Computed values

compound  system  functional  remark  unsigned energy difference of the defect between the two domains [eV]
Al(Hf) substitutional point defect at the 180° domain wall with (100) wall plane in FE orthorhombic Pca2_1 HfO2  tetragonal mode preserved across the wall, polar layers in registry, charge state -1, defect at (0.5, 0, 0.5) in the nonpolar parent cell, one defect per 51 Å² of wall  LDA on r²SCAN+rVV10 geometries  not checked against measurements; uncorrected for its images' field, which can attract the wall  0.003
O vacancy at the 180° domain wall on (100) in polar orthorhombic (Pca2₁) Hf0.5Zr0.5O2  tetragonal distortion pattern retained, polar layers in registry, alternating cation planes along [001], q = 0, defect at fractional coordinates (0.25, 0.75, 0.25) of the nonpolar parent, 3-coordinate O site, 51 Å² of wall per defect  r²SCAN+rVV10  not checked against measurements  0.025
paired Al_Hf and V_O at the 180° DW on (100) in o-Hf0.5Zr0.5O2 (Pca2_1)  tetragonal displacement pattern reversed, zero shift between polar layers, layered cation ordering alternating along the c axis, defect pair with q = +1 at (0, 0, 0) and (-0.25, -0.25, 0.25) in nonpolar parent coordinates, O site of coordination number 3, areal pair density 1/(51 Å²) on the wall  PBEsol on r²SCAN+rVV10 geometries  not checked against measurements; uncorrected for its images' field, which can attract the wall  0.016
Y in place of Hf paired with a vacancy of O at the 180° domain wall on (100) in polar orthorhombic (Pca21) Hf0.5Zr0.5O2  with the tetragonal pattern reversed and the polar layers in register, cations ordered in planes that alternate along c, charge +1, defect at (0, 0, 0) and (0.25, -0.25, 0.25) of the non-polar parent's cell, 3-fold O site, one defect per 51 Å² of wall  HSE06 on r²SCAN+rVV10 geometries  not checked against measurements; uncorrected for its images' field, which can attract the wall  0.006
O vacancy at the 180° domain wall on (010) in polar orthorhombic (Pca2₁) HfO2  +2 charge state, 4-coordinated O site, defect position (0.25, 0.25, 0.25) in the nonpolar parent cell, 1 defect/53 Å² of wall, tetragonal mode changing sign across the wall with polar layers in register, local Pbca structure  r²SCAN+rVV10  not checked against measurements; uncorrected for its images' field, which can attract the wall  0.000
Y in place of Hf at the 180° domain wall on (100) in polar orthorhombic (Pca21) HfO2  with the tetragonal pattern kept and the polar layers in register, charge -1, defect at (0, 0, 0) of the non-polar parent's cell, one defect per 51 Å² of wall  LDA on r²SCAN+rVV10 geometries  not checked against measurements; uncorrected for its images' field, which can attract the wall  0.004
Si(Hf) substitutional point defect at the 180° domain wall with (010) wall plane in FE orthorhombic Pca2_1 Hf0.5Zr0.5O2  with the tetragonal pattern kept and the polar layers in register, cations ordered in planes that alternate along c, at -2% biaxial strain across the polar axis, charge 0, defect at (0, 0, 0) of the non-polar parent's cell, one defect per 53 Å² of wall  LDA on r²SCAN+rVV10 geometries  not checked against measurements  0.006
polar orthorhombic Pca2₁ Hf0.5Zr0.5O2 with a proton bound to O at the 180° domain wall on (010)  tetragonal distortion pattern retained, polar layers in registry, alternating cation planes along [001], q = +1, defect at fractional coordinates (0.25, 0.75, 0.25) of the nonpolar parent, 3-coordinate O site, 53 Å² of wall per defect  HSE06 on r²SCAN+rVV10 geometries  not checked against measurements; the proton changes its anion as the wall passes; uncorrected for its images' field, which can attract the wall  0.013
Gd in place of Hf paired with a vacancy of O at the 180° domain wall on (010) in polar orthorhombic (Pca21) HfO2  with the tetragonal pattern kept and the polar layers in register, charge +1, defect at (0, 0, 0) and (0.25, -0.25, 0.25) of the non-polar parent's cell, 3-fold O site, one defect per 53 Å² of wall  LDA on r²SCAN+rVV10 geometries  not checked against measurements; uncorrected for its images' field, which can attract the wall; the defect changes its form as the wall passes  0.110
paired La_Zr and V_O at the 180° DW on (010) in o-ZrO2 (Pca2_1)  tetragonal mode flipped at the wall with zero polar-layer shift (local Pbca stacking), total defect charge +1, sites (0, 0, 0) and (-0.25, -0.25, -0.25) of the nonpolar prototype cell, 3-fold O site, areal pair density 1/(54 Å²)  HSE06 on r²SCAN+rVV10 geometries  not checked against measurements; the defect changes its form as the wall passes; uncorrected for its images' field, which can attract the wall  1.270
paired Al_Zr and V_O at the 180° DW on (100) in o-ZrO2 (Pca2_1)  with the tetragonal pattern reversed and the polar layers in register, charge +1, defect at (0, 0, 0) and (0.25, -0.25, -0.25) of the non-polar parent's cell, 3-fold O site, one defect per 51 Å² of wall  r²SCAN on r²SCAN+rVV10 geometries  not checked against measurements; the defect partly reverses its neighbours; the defect changes its form as the wall passes; uncorrected for its images' field, which can attract the wall  0.403
substitutional La on the Hf site at the 90° head-to-tail (011) domain wall of orthorhombic Pca2_1 HfO2  b↔c twin, operation (a,c,b), charge state -1, defect at (0, 0, 0) in the nonpolar parent cell, one defect per 74 Å² of domain wall  r²SCAN on r²SCAN+rVV10 geometries  not checked against measurements; the periodic cell distorts the wall's potential step; uncorrected for its images' field, which can attract the wall  0.000
La in place of Hf at the head-to-tail 90° domain wall on (011) in polar orthorhombic (Pca21) Hf0.5Zr0.5O2  a twin that exchanges b and c, by the operation (a,c,b), cations ordered in planes that alternate along a, charge -1, defect at (0, 0, 0) of the non-polar parent's cell, one defect per 75 Å² of wall  HSE06 on r²SCAN+rVV10 geometries  not checked against measurements; the periodic cell distorts the wall's potential step; uncorrected for its images' field, which can attract the wall  0.001
paired Gd_Hf and V_O at the 180° DW on (010) in o-Hf0.5Zr0.5O2 (Pca2_1)  tetragonal pattern preserved, polar layers aligned, layered cation ordering along c, charge state +1, defect at (0, 0, 0) and (0.25, -0.25, 0.25) in the nonpolar parent cell, 3-fold coordinated O site, one defect per 53 Å² of wall area  r²SCAN+rVV10  not checked against measurements; uncorrected for its images' field, which can attract the wall  0.093
N(O) substitutional point defect at the 180° domain wall with (100) wall plane in FE orthorhombic Pca2_1 HfO2  tetragonal mode preserved across the wall, polar layers in registry, charge state -1, defect at (0.25, 0.25, 0.25) in the nonpolar parent cell, 4-fold coordinated O site, one defect per 51 Å² of wall  r²SCAN on r²SCAN+rVV10 geometries  not checked against measurements; uncorrected for its images' field, which can attract the wall  0.006
Y in place of Zr paired with a vacancy of O at the 180° domain wall on (010) in polar orthorhombic (Pca21) ZrO2  with the tetragonal pattern reversed and the polar layers in register, which is locally Pbca, charge +1, defect at (0, 0, 0) and (-0.25, -0.25, 0.25) of the non-polar parent's cell, 3-fold O site, one defect per 54 Å² of wall  HSE06 on r²SCAN+rVV10 geometries  not checked against measurements; uncorrected for its images' field, which can attract the wall; the defect changes its form as the wall passes  0.002
P dopant on the N sublattice at the (21-30)-plane 180° domain wall in wurtzite AlN  kinked IDB*, kink spacing 2½ cells, migrating by kink motion, charge state 0, one defect per 82 Å² of wall  r²SCAN on r²SCAN+rVV10 geometries  not checked against measurements  0.000
Si in place of Hf at the head-to-tail 90° domain wall on (011) in polar orthorhombic (Pca21) HfO2  a twin that exchanges b and c, by the operation (a,c,b), charge 0, defect at (0.5, 0.5, 0) of the non-polar parent's cell, one defect per 74 Å² of wall  r²SCAN+rVV10  not checked against measurements  0.007